Calculations on aniline adsorbed on clean (0001) facet of Ru (at a gas pressure of 10 Pa, in a 1.01 nm² simulation cell) with transition-state theory on optB88-vdW//r2SCAN+rVV10 (remark: not checked against measurements) yield a lg θeq for molecular adsorption at 250 °C, with no reactions considered of 0.0.

Calculations on pyrrole adsorbed on amorphous SiO2 with 4.1 OH per nm² (1.45 nm² cell, gas at 10 Pa) with transition-state theory on rev-vdW-DF2//r2SCAN+rVV10 (remark: not checked against measurements; one patch of a glass that a learned potential made; the reference surface relaxed to a lower form; the slab has a lower form) yield a lg θeq for molecular adsorption at 250 °C, with no reactions considered of -4.6.

Calculations on (cyclopentadienyl)tris(dimethylamido)hafnium adsorbed on a full inhibitor layer of methanesulfonic acid (bound by MeSO3H → CH3SO3* + ½ H2; 6.1 per nm²) on clean (110) facet of W (at a gas pressure of 10 Pa, in a 1.48 nm² simulation cell) with transition-state theory on rev-vdW-DF2//r2SCAN+rVV10 (remark: not checked against measurements; with estimated vibrations) yield a lg θeq for molecular adsorption at 250 °C, with no reactions considered of -9.1.

Calculations on dimethylbis(methylcyclopentadienyl)hafnium adsorbed on β-Si3N4(0001) surface terminated with 6.0 OH nm⁻² and 6.0 NH nm⁻² (at a gas pressure of 10 Pa, in a 1.50 nm² simulation cell) with transition-state theory on rev-vdW-DF2//r2SCAN+rVV10 (remark: not checked against measurements; the slab has a lower form) yield a lg θeq for molecular adsorption at 250 °C, with no reactions considered of -8.7.